According to HSE06, as a correction to r2SCAN, a (100) slab of tetragonal BaCu<sub>2</sub>O<sub>2</sub> (I4<sub>1</sub>/amd) has an electron affinity χ calculated with HSE06 of 1.50 eV and a HSE06 ionization potential of the most stable surface of 4.11 eV. According to HSE, tetragonal AgCuHgGeTe<sub>4</sub> (I-4) has a theoretical lowest direct bandgap of 0.48 eV and a theoretical band gap with SOC of 0.24 eV. At the HSE06, as a correction to r2SCAN+rVV10 level, a (11-1) slab of monoclinic Cu<sub>2</sub>Ga<sub>2</sub>SeS<sub>3</sub> (C2) shows a HSE06 depth of the valence band maximum below the vacuum level of 5.89 eV and a HSE06 electron affinity of the most stable surface of 3.77 eV. At the HSE level, monoclinic Ca<sub>3</sub>PbV<sub>12</sub>O<sub>32</sub> (C2/m) shows a density of 3.67 g/cm3 and an energy relative to competing phases of 16 meV atom⁻¹. According to r²SCAN, orthorhombic LaAg<sub>2</sub>Bi<sub>2</sub> (Cmcm) has a density of 9.73 g/cm3, a cohesion energy of 3.36 eV per atom and a D(E<sub>F</sub>) of 0.27 per eV per atom. At the r2SCANh level, tetragonal AgCu<sub>23</sub>Ta<sub>8</sub>Se<sub>32</sub> (P-42m) shows a theoretical band gap with SOC of 2.36 eV, a density of 6.18 g/cm3 and an energy relative to competing phases of 1 meV atom⁻¹. At the r²SCAN level, a (001) slab of orthorhombic Ag<sub>4</sub>As<sub>2</sub>O<sub>5</sub> (Pnna) shows a surface energy σ of 0.12 J m-2. At the r2SCAN+U level, AlVO3 (R3c) shows a max. atomic moment of 1.56 μB, a saturation magnetic polarisation J<sub>s</sub> of 0.50 T and an energy of the lowest non-ferromagnetic order relative to the ferromagnetic state of 8 meV per magnetic atom.